Simulation summary

VAsBr, isolated sheet, +1% in-plane biaxial strain by PBE (remark: doubtful: the smearing may have much effect on the result) => valence band maximum below the vacuum level 4.04 eV
BO₂N, isolated sheet, +0.5% in-plane uniaxial strain perpendicular to the shortest lattice vector by PBEsol (remark: doubtful) => valence band maximum below the vacuum level 7.51 eV
Au2SO4, sheet by r²SCAN+SOC => valence band maximum below the vacuum level 5.89 eV
Sb₂Ge₃O₉, isolated sheet, +1% in-plane uniaxial strain perpendicular to the shortest lattice vector by LAK => valence band maximum below the vacuum level 6.66 eV
GaSe (gallium monoselenide), isolated sheet, uniaxial strain of +1% parallel to the shortest primitive vector, no Poisson relaxation by PW91 => valence band maximum below the vacuum level 5.85 eV
GeBiInSe₄, isolated sheet by r²SCAN (remark: doubtful) => valence band maximum below the vacuum level 5.81 eV
WMoS₃Se, isolated sheet by PBE (remark: doubtful) => valence band maximum below the vacuum level 5.49 eV
InTe, sheet, on the lattice of InSe by PBE+D4 => valence band maximum below the vacuum level 4.79 eV
ZrS₂ (zirconium disulphide), isolated sheet, -1% in-plane biaxial strain by PBE0@PBE => valence band maximum below the vacuum level 7.18 eV
SnMgO₂, isolated sheet, -2% in-plane biaxial strain by r²SCAN => valence band maximum below the vacuum level 5.48 eV
Sn₂SeS, isolated sheet, same cell size and shape as Ge₂SeS by PBE => valence band maximum below the vacuum level 4.06 eV
WMoTe₄, isolated sheet, -0.75% in-plane uniaxial strain perpendicular to the shortest lattice vector by PBEsol => valence band maximum below the vacuum level 4.83 eV
GaS (gallium monosulfide), isolated sheet by RPBE+D3+SOC => valence band maximum below the vacuum level 6.19 eV
TiSnS4, sheet, +1.5% biaxial strain in its plane by PBE => valence band maximum below the vacuum level 6.54 eV
WMoO₆, isolated sheet by rVV10 (remark: doubtful) => valence band maximum below the vacuum level 8.84 eV
ZrSSe, sheet by PBE => valence band maximum below the vacuum level 5.93 eV
CdCl2, sheet, +1% uniaxial strain in its plane, at right angles to a shortest lattice vector by LDA => valence band maximum below the vacuum level 8.15 eV
Ge2TeSe, sheet, +1% uniaxial strain along a shortest lattice vector by rSCAN (remark: doubtful) => valence band maximum below the vacuum level 4.60 eV
MoSe2, sheet by SCAN => valence band maximum below the vacuum level 5.55 eV
Hf₂ZrS₂Se₄, isolated sheet, +1.5% in-plane uniaxial strain perpendicular to the shortest lattice vector by HSE06@PBE => valence band maximum below the vacuum level 6.27 eV
HfS2, sheet, on the lattice of PtS2 by PBEsol => valence band maximum below the vacuum level 6.15 eV
HfSSe, isolated sheet, +2.4% in-plane biaxial strain by LDA => valence band maximum below the vacuum level 6.05 eV
HfPtS₂Se₂, isolated sheet by PBEsol (remark: doubtful) => valence band maximum below the vacuum level 5.34 eV
BiGe₂SbS₅, isolated sheet, +1.5% in-plane biaxial strain by r²SCAN (remark: doubtful) => valence band maximum below the vacuum level 5.75 eV